Simulation summary

Pt2CaNaP2 in Imm2, No. 44; PBE; calculated energy gap: 0.00 eV
TiSi2O6 in C2/c; r²SCAN+rVV10; volume per atom: 13.3 Å³/atom
Si2SBr2 in Cmcm, No. 63; r²SCAN+rVV10; magnetization M: 0.00 μB per atom
Bi2PtTi3Zr3 in P-62m, No. 189; PBEsol; electron-phonon resistivity at 300 K: 104.7 μΩ-cm